DFT results

SnMnZnO4 (001) (P4122) by learned potential, on a structure that it relaxed and DFT didn't => E_ads of NH3 (MLIP energy and geometry, no DFT relaxation) -1.39 eV
TlGa3B4O12 (R-3c) by r2SCAN+rVV10 => rigidity modulus 88 GPa, tensile modulus 230 GPa